## Sn3SeS3 (P21/m)
HSE06 + spin-orbit coupling results
undoped electrical conductivity normalised by relaxation time τ (third principal axis, 300 K): 0.012 ×10¹⁸ per Ω m s
undoped electrical conductivity normalised by relaxation time τ (third principal axis, 600 K): 0.22 ×10¹⁸ per Ω m s
undoped electrical conductivity normalised by relaxation time τ (third principal axis, 900 K): 0.79 ×10¹⁸ per Ω m s

## Ba<sub>2</sub>C<sub>3</sub>Cs<sub>2</sub>O<sub>9</sub> (I2<sub>1</sub>3, cubic)
r²SCAN results
phonon free energy at 50 K: 85 meV/atom
phonon free energy at 100 K: 81 meV/atom
phonon free energy at 200 K: 65 meV/atom
phonon free energy at 298 K: 40 meV/atom
phonon free energy at 600 K: -66 meV/atom
phonon free energy at 1000 K: -259 meV/atom

## CsZn2(BO3)Cl2 (R32), electrons
HSE06 + spin-orbit coupling results
S (900 K, doping 1e+18 cm⁻³): -540 μV/K
S (900 K, doping 1e+19 cm⁻³): -344 μV/K
S (900 K, doping 1e+20 cm⁻³): -160 μV/K

## BaMg2Ga2N4 (Cm)
r²SCAN results
elastic stiffness C11: 214 GPa
elastic stiffness C12: 79.7 GPa
elastic stiffness C13: 80.0 GPa
elastic stiffness C22: 256 GPa
elastic stiffness C23: 81.2 GPa
elastic stiffness C33: 213 GPa

## Cr<sub>2</sub>HfS<sub>4</sub> (C2/m, monoclinic)
r²SCAN results
phonon free energy at 50 K: 39 meV/atom
phonon free energy at 100 K: 37 meV/atom
phonon free energy at 200 K: 22 meV/atom
phonon free energy at 298 K: -2 meV/atom
phonon free energy at 600 K: -119 meV/atom
phonon free energy at 1000 K: -332 meV/atom

## CdI2-type nickel(IV) oxide
r2SCAN+U + spin-orbit coupling results
remark: The undoped crystal's own electrons and holes change the coefficient by 10 μV/K or more up to 10¹⁸ per cm³ at 900 K, and the second set's often at heavier doping and lower temperature too. Those values hang on the gap, and on giving electrons and holes the same relaxation time. HSE06 gives these bands a gap of 2.48 eV
σ<sub>a</sub>/τ (undoped, 900 K): 0.0043 ×10¹⁸ per Ω m s
intrinsic σ/τ along c at 900 K: 0.0028 ×10¹⁸ per Ω m s

## Li<sub>5</sub>NbO<sub>5</sub> (C2/c, monoclinic)
r²SCAN results
mass-specific isochoric heat capacity at 298 K: 0.967 J/g·K

## CGeLa<sub>2</sub>O<sub>7</sub> (P-1, triclinic)
r²SCAN results
theoretical band-gap energy: 4.84 eV

## BrHORb<sub>2</sub> (P2<sub>1</sub>/m, monoclinic)
r2SCAN and r2SCAN+rVV10 results
optical dielectric constant: 2.46
ionic contribution to the dielectric constant: 3.03
real part of the refractive index: 1.57
birefringence magnitude: 0.014
reflectivity below the band gap: 0.049
electronic contribution to the polarizability: 9.93 Å³ per formula unit

## pyrochlore gadolinium stannate
PBEsol results
optical dielectric constant: 4.66
ionic contribution to the dielectric constant: 14.7
real part of the refractive index: 2.16
birefringence magnitude: 0.000
reflectivity below the band gap: 0.134
electronic contribution to the polarizability: 18.7 Å³ per formula unit

## wurtzite lithium chloride
r²SCAN results
static ε<sub>r</sub>: 4.5
measured: LiCl (NaCl structure, Fm-3m): static permittivity = 11.89 (300 K)

## zinc selenite (P2<sub>1</sub>/c, monoclinic), at 600 K
r²SCAN results
lattice contribution to the thermal conductivity parallel to a: 1.6 W/(m·K)
b-axis lattice thermal conductivity: 1.4 W/(m·K)
lattice thermal conductivity along the c axis: 1.5 W/(m·K)